DFT results

tetragonal Cu2 Lu1 O2 Sc1 Se2 (space group P4mm, no. 99)
functional: r2SCAN shifted to the HSE06 gap
calculated absorption onset relative to the band gap: 0.06 eV
lowest photon energy with direct absorption coefficient α<sub>dir</sub> ≥ 10 μm⁻¹: 2.90 eV
direct absorption coefficient at 589 nm: 0.00 per μm
maximum theoretical PV efficiency for a 0.5-micrometer-thick absorber (direct absorption only): 14.8 %

tetragonal Cl8 Cs3 Pa1 (space group I-42m, no. 121)
functional: HSE06
calculated E<sub>g</sub> (direct): 3.13 eV
calculated band gap with SOC: 2.88 eV
calculated smallest same-k valence-to-conduction gap with SOC: 2.88 eV